Calculated properties

We ran HSE06 ΔSCF on r2SCAN+rVV10 geometries on a surface O atom (bonded to 3 Hf, and to Zr of the adsorbate; 2.6 Å below the adsorbate-free surface's top heavy atom) beside the adsorbed product of the step O-H* + Zr(NMe2)4 → O-Zr(NMe2)3* + HNMe2 on HfO2 (amorphous, 6.7 surface OH per nm²) (surface coverage 0.84 nm⁻²) (remark: its lab check passed, but had no case like this; one small patch, and a learned potential made the glass; the product may have lower forms) and found that its core-level O 1s binding energy (from the vacuum level of the adsorbate-free surface, calibrated to one measured line) is 534.86 eV and its core-level O 1s binding-energy shift (relative to the substrate's own line) is 0.51 eV.
When a surface O atom (bonded to Si, and to Si of the adsorbate; 0.3 Å below the adsorbate-free surface's top heavy atom) beside the adsorbed product of the step O-SiHMe2* + O3 → O-SiMe2(OOOH)* (earlier: SiH2Me2 binds at O-H and loses H as H2) on hydroxylated α-cristobalite SiO2(101) (single silanols, 4.9 OH/nm²) (surface coverage 0.61 nm⁻²) is calculated with PBEsol ΔSCF on r2SCAN+rVV10 geometries (remark: its lab check passed, but had no case like this; the product may have lower forms), the core-level O 1s binding energy (from the vacuum level of the adsorbate-free surface, calibrated to one measured line) is 537.64 eV and the core-level O 1s binding-energy shift (relative to the substrate's own line) is -0.30 eV.